DD-r²SCAN predicts that a pair made of B substituting for Ga and Li substituting for Ga in wurtzite GaN (spin state with total moment 1 μB for defect charge +1 and 0 μB for defect charge 0, metastable form of the defect at charge 0) (remark: the same atoms are lower as another defect; such values missed their lab check) has a free-to-bound emission linewidth at 0 K (electron capture in charge state +1) of 0.40 eV.
ωB97M-V/SMD//B3LYP-D4 predicts that the first transition state in the aqueous cleavage of the Si-H bond of SiH(SiH3)(OH)-H (a cluster model of silicon) by water (3 further explicit waters, in pure water, associative path; at this point: Si-O forms and 2 H transfers) has a Wiberg bond index of the Si–H bond to the leaving group of 0.77, a charge of the central Si in Knizia's intrinsic atomic orbital scheme of 0.93 e, an IAO charge q(H) of the leaving atom of -0.30 e and a Wiberg bond index of the forming Si–O bond of 0.42.
r²SCAN+rVV10//rev-vdW-DF2 gives atomic iodine adsorbed on the Al-terminated (110) surface of Al3Ti with 5.7 preadsorbed Al(CH3) per nm² (slab cell with a surface area of 1.4 nm²) (remark: the same calculation in rev-vdW-DF2 missed its lab check on clean surfaces; the layer has a lower arrangement that the search missed; the search may have missed a lower arrangement of the layer) an adsorption energy, with more negative values meaning stronger binding of -2.67 eV and a shift in adsorption energy vs. the clean surface (positive if weaker) of 0.07 eV.
r2SCAN gives an O atom (bonded to 2 Ga and 1 Zn; 2.74 Å from the defect) at interstitial H (charge -1; as a hydroxyl; nearest metals Ga at 2.5 Å, Ga at 2.5 Å, Ga at 2.5 Å, Zn at 2.6 Å and Ga at 3.2 Å) in amorphous Ga-Zn oxide (Ga:Zn = 5:1) (remark: such values missed their lab check; a learned potential made the glass; metals trap two of the electrons) a C_Q(¹⁷O) of 5.41 MHz and an electric field gradient asymmetry parameter of 0.75.
ωB97X-D3(BJ) gives the SnCl2 + BBr3 → SnBrCl + BBr2Cl ligand-exchange transition state in the gas phase (singlet channel, step 2 out of 2) an unsigned imaginary frequency νi of 138 cm-1 and a Hirshfeld partial charge summed over the first reactant's atoms of 0.14 e.
r²SCAN+rVV10 predicts that an isolated In atom on suspended defect-free graphene, strained 4% biaxially in tension (as adsorbed) (remark: this method missed its lab check) has a distance of the atom from the monolayer mid-plane of 2.39 angstrom.
r²SCAN-D4/SMD//B3LYP-D4 gives aqueous-phase hydrolytic cleavage of the Si–H bond of Si(OH)3-H with H3O⁺ as the acid (3 additional explicit water molecules, 1 M etchant, associative mechanism) (remark: this method missed its lab check; probably too high, as the hydronium must stay beside the bond) a maximum Gibbs energy rise from the reactants or any minimum to a later transition state at 25 °C of 99.6 kJ mol⁻¹ and a per-bond log10 TST rate (rate in s⁻¹) for 1 M etchant at T = 25 °C of -4.7.
r²SCAN ΔSCF gives an In atom (neighbours O at 2.12, 2.17, 2.18 and 2.29 Å; H at 1.82 Å; nearest metal Zn at 2.99 Å; 1.82 Å from the defect) at an O vacancy holding two H (charge 0; as two H on metals; the missing O was bonded to 3 In and 1 Zn; nearest metals In at 2.0 Å, Zn at 2.3 Å, In at 2.5 Å, In at 2.5 Å and Zn at 2.6 Å) in amorphous phase of In-Ga-Zn-O with 2:1:3 cation stoichiometry (remark: not checked against measurements; a learned potential made the glass) an In 3d core-level shift (CLS) from the mean In binding energy in the pristine film of 0.01 eV.